First-principles data

formula & case & functional & remark & core-level C 1s binding energy (from the vacuum level of the adsorbate-free surface, calibrated to one measured line) [eV] \\
\hline
bare TiO$_2$ anatase (101) surface & C atom (bonded to 2 H, C and S) of intact adsorbed BuSH, θ = 0.86 nm⁻² & r2SCAN ΔSCF on r2SCAN+rVV10 geometries & its lab check passed, but had no case like this & 290.90 \\
clean (0001) surface of α-quartz SiO$_2$, reconstructed into siloxane bridges & C atom (bonded to 3 H and Al; one of 2 alike) of intact adsorbed AlMe2(OiPr), θ = 0.70 nm⁻² & r2SCAN ΔSCF on r2SCAN+rVV10 geometries & its lab check passed, but had no case like this & 289.02 \\